compound & space group & case & theory & remark & m_e* [m₀] & lab value \\
\hline
NbZrSrKO6 & P4/nmm, no. 129 & +2.25% biaxial strain in the (001) plane & DFT-PBEsol & doubtful & 0.44 & - \\
ordered WS1.5Se0.5 & - & freestanding sheet, +2% biaxial strain in its plane & PW91 & - & 0.30 & - \\
ordered ZnSe0.6Te0.4 & Imm2, no. 44 & +2% uniaxial strain along [001], other dimensions held & DFT-r2SCAN & - & 0.11 & - \\
SiO2 & P6222, no. 180 & -1% biaxial strain in the (10-10) plane & DFT-PBEsol & - & 0.52 & SiO2 (amorphous): electron mass = 0.5 m_e (film, tunnelling effective mass, thermally grown thin oxide, Fowler-Nordheim tunnelling) \\
NbTaAgLiO6 & R3, no. 146 & - & DFT-PBE & - & 1.32 & - \\
ordered Ba0.5Sr0.5TiO3 & I4mm, no. 107 & - & rSCAN & - & 0.64 & - \\
ordered Ge0.1Si0.9 & Cm, no. 8 & -1% uniaxial strain along [010] & GFN1-xTB (tight binding) & doubtful & 0.37 & - \\
Zr3GeO8 & C2/m & on the lattice of Sn3GeO8 & DFT-PBEsol & - & 0.65 & - \\
Na3WN3 & Cc & - & DFT-PBE & - & 0.81 & - \\
ordered W0.25Mo0.75S2 & P-6m2, no. 187 & +1% biaxial strain in the (0001) plane & optB88-vdW & doubtful & 0.66 & - \\
Zn3PbTe4 & P3m1, no. 156 & - & optB88-vdW & - & 0.54 & - \\
ordered CdS0.6Se0.4 & Cm, no. 8 & +3% biaxial strain in the (001) plane, other dimensions held & DFT-r2SCAN & - & 0.12 & - \\
Na2TaNbO6 & R3 & - & DFT-PBEsol & - & 0.61 & - \\
NbS2Cl2 & C2/m, no. 12 & -1.6% uniaxial strain along [100] & r2SCAN+D3(BJ) & - & 2.15 & - \\
monoclinic ZrO2 & P21/c & -1% uniaxial strain along [001] & DFT-PBE & - & 1.39 & - \\
Zr2LaKO6 & Pmma, no. 51 & +1.5% biaxial strain in the (001) plane, other dimensions held & DFT-PBE & doubtful & 0.74 & - \\
Hf2N2S & P63/mmc, no. 194 & -1.5% biaxial strain in the (0001) plane & RPBE & - & 0.42 & - \\
TiBi2PbO6 & Pmm2, no. 25 & - & TPSS & - & 0.55 & - \\
ordered Hg0.5Zn0.5S & P3m1, no. 156 & - & DFT (LDA) & - & 0.06 & - \\
ordered In0.75Ga0.25Se0.5S0.5 & P3m1, no. 156 & -1.5% biaxial strain in the (0001) plane & PBE+D3(BJ) & - & 0.13 & - \\
BaSrHf2O6 & P4/mmm & - & DFT-PBE & - & 0.49 & - \\
SnHfSSe3 & P3m1, no. 156 & +1% biaxial strain in the (0001) plane & PBE+D3(BJ) & - & 0.39 & - \\
SnGeSb4Te8 & - & sheet & DFT (LDA) & - & 0.10 & - \\
PtZrS2Se2 & - & freestanding sheet, +1.5% biaxial strain in its plane & DFT (LDA) & - & 0.40 & - \\
MgZnO2 & Cm & -1.2% uniaxial strain along [010] & TPSS & - & 0.26 & - \\
rhombohedral perovskite AlBiO3 & - & -2.25% biaxial strain in the (0001) plane & DFT-PBEsol & - & 0.36 & - \\
InAl2ScO6 & R3, no. 146 & - & rSCAN & - & 0.44 & - \\
MnO2 & P42nm, no. 102 & +1% uniaxial strain along [110], other dimensions held & DFT-r2SCAN & - & 1.28 & - \\
AlYN2 & P3m1, no. 156 & - & DFT-PBEsol & - & 0.25 & - \\
Ag5PS4I2 & Amm2 & - & DFT-PBEsol & - & 0.19 & - \\
ZnTe & - & - & DFT-PBE & - & 0.09 & electron mass = 0.12 m_e (cubic (Td), single crystal) \\
La2I3Br3 & P-6 & - & DFT-PBEsol & - & 1.79 & - \\